Task: estimate the PBE0-D3(BJ) result for the gas-phase reaction MoO2I2 → MoO2I + I.
Answer: d(Mo-I) to the leaving ligand in the reactant 2.599 angstrom, summed Wiberg-Mayer bond order to the departing ligand 0.93, relaxed stretching force constant of the bond being broken 194 N/m, total Bader charge of the departing ligand in the reactant complex -0.34 e and electronic dissociation energy to frozen fragments 323 kJ mol⁻¹

Q: What does PBE0-D3(BJ) give for the gas-phase reaction MoCl5I → MoCl5 + I?
A: The d(Mo-I) to the leaving ligand in the reactant is 2.654 angstrom, the summed Wiberg-Mayer bond order to the departing ligand is 1.07, the relaxed stretching force constant of the bond being broken is 130 N/m, the total Bader charge of the departing ligand in the reactant complex is -0.18 e and the electronic dissociation energy to frozen fragments is 134 kJ mol⁻¹.